First-principles data

With r²SCAN, we obtain for La5Ru3In2 [I213] a Bader partial charge averaged over La sites of 1.12 e, a Bader partial charge averaged over Ru sites of -1.55 e and a Bader partial charge averaged over In sites of -0.46 e.
With r2SCAN+rVV10, we obtain for K4InNp3Se8 [R-3m] a Bader partial charge averaged over K sites of 0.80 e, a Bader partial charge averaged over In sites of 1.22 e, a Bader partial charge averaged over Np sites of 1.81 e and a Bader partial charge averaged over Se sites of -1.23 e.
Calculations on Mg4RhCu3 [P4/mmm] with r²SCAN yield a Bader partial charge averaged over Mg sites of 1.56 e, a Bader partial charge averaged over Rh sites of -2.23 e and a Bader partial charge averaged over Cu sites of -1.34 e.
Calculations on Ta3Ru4Zn [P4/mmm] with r²SCAN yield a Bader partial charge averaged over Ta sites of 1.29 e, a Bader partial charge averaged over Ru sites of -1.04 e and a Bader partial charge averaged over Zn sites of 0.28 e.
With r²SCAN, we obtain for Au4Ge2Bi3 [P-1] a Bader partial charge averaged over Au sites of -0.60 e, a Bader partial charge averaged over Ge sites of 0.35 e and a Bader partial charge averaged over Bi sites of 0.57 e.
Calculations on ordered Ba0.8Sr0.2Ag [P4/mmm] with r²SCAN yield a Bader partial charge averaged over Ba sites of 1.13 e, a Bader partial charge averaged over Sr sites of 1.30 e and a Bader partial charge averaged over Ag sites of -1.16 e.
Calculations on La2Cu3Ga [Imm2] with r²SCAN yield a Bader partial charge averaged over La sites of 1.43 e, a Bader partial charge averaged over Cu sites of -0.72 e and a Bader partial charge averaged over Ga sites of -0.70 e.
With r²SCAN, we obtain for ScFe10Si2 [Immm] a Bader partial charge averaged over Sc sites of 1.58 e, a Bader partial charge averaged over Fe sites of -0.06 e and a Bader partial charge averaged over Si sites of -0.52 e.
Calculations on CaIn2O4 (calcium indate) [Cmcm] with r²SCAN yield a Bader partial charge averaged over Ca sites of 1.59 e, a Bader partial charge averaged over In sites of 1.91 e and a Bader partial charge averaged over O sites of -1.35 e.
Calculations on Pd3Au2Sn2 [C2/m] with r²SCAN yield a Bader partial charge averaged over Pd sites of -0.29 e, a Bader partial charge averaged over Au sites of -0.37 e and a Bader partial charge averaged over Sn sites of 0.80 e.
With r²SCAN, we obtain for TaNb14Mo [P4/mmm] a Bader partial charge averaged over Ta sites of -0.21 e, a Bader partial charge averaged over Nb sites of 0.07 e and a Bader partial charge averaged over Mo sites of -0.73 e.
Calculations on V2FeRh [Pmma] with r²SCAN yield a Bader partial charge averaged over V sites of 0.95 e, a Bader partial charge averaged over Fe sites of -0.73 e and a Bader partial charge averaged over Rh sites of -1.17 e.